{"compound": "a-SiO2 with a surface OH coverage of 4.1 per nm²", "system": "reaction O-H* + MoO2Cl2 → O-MoO2Cl* + HCl at a full inhibitor layer of methanesulfonic acid (bound by MeSO3H + OH* → CH3SO3* + H2O; 3.4 per nm²), 1.45 nm² cell", "method": "r²SCAN+rVV10", "remark": "one patch of a glass that a learned potential made; the slab has a lower form", "reacting H-Cl distance at the transition state [Å]": 1.42, "reacting Mo-O distance at the transition state [Å]": 2.08, "reacting O-H distance at the transition state [Å]": 1.40, "reacting Mo-Cl distance at the transition state [Å]": 2.68}